First-principles data

[DD-PBE0 on HSE06 geometries] m-HfO2, N_O–Cu_i, charge -1, spin 1/2, on the O site with 4 Hf at a mean 2.20 Å, about C1 symmetry, nucleus: Hf with 7 O at 2.09 to 2.24 Å and 1 Cu at 2.72 Å, 2.72 Å from the atom with the most spin (remark: hardly checked against measurements for such a metal; this charge is never the stable one; the orbital term is left out, and may be large; the isotropic part lacks core polarization): isotropic ¹⁷⁷Hf hyperfine coupling a = -3.01 MHz, axial ¹⁷⁷Hf hyperfine coupling b (A∥ = a + 2b) = 3.83 MHz